| Formula | Space group | System | Method | Remark | Substitution energy [eV] |
|---|---|---|---|---|---|
| Bi₃SbSe₃ | P2₁/m | Ge(Bi) (next to 1 Sb and 5 Se), site fraction 1/12 | MACE-MPA-0 (machine-learned potential) | - | 0.46 |
| SrPd₆Si₄ | P-6m2 | Pt(Pd) (12-fold site), site fraction 1/18 | r²SCAN | - | -0.28 |
| GaSb | - | Pt(Ga), site fraction 1/16 | r²SCAN | doubtful | 0.59 |
| La₅NS₄ | C2/m | Gd(La) (site 2 of 3), site fraction 1/15 | PET-OMat-S (machine-learned potential) | - | 0.11 |
| In | I4/mmm | Li(In), site fraction 1/32 | r²SCAN | - | -0.58 |
| SnSi3CGe3 | Pmm2 | N substituting for C, 1 in 4 | SOGGA | doubtful: it includes the strain energy of another functional's geometry | -1.93 |
| LuAgTe₂ | P-3m1 | As(Te), site fraction 1/18 | PET-OMAD-S+D3(BJ) (machine-learned potential) | - | 0.47 |
| PtRh₂S₄ | I4₁/amd | As(S), site fraction 1/16 | r²SCAN+SOC | doubtful: it includes the strain energy of another functional's geometry | 0.48 |